Computed values

Task: estimate the r2SCAN+rVV10 result for tris(cyclopentadienyl)lanthanum adsorbed on a full inhibitor layer of aniline (bound by aniline → C6H6N* + ½ H2; 4.5 per nm²) on TiN(100) (clean surface) (A = 1.78 nm² per cell) (remark: its electronic state is in doubt).
Answer: d_min(La_molecule–H_inhibitor) 2.83 Å, precursor La height relative to the top of the undisturbed layer (highest heavy atom) 3.2 Å and adsorbate net charge from Bader analysis 0.00 e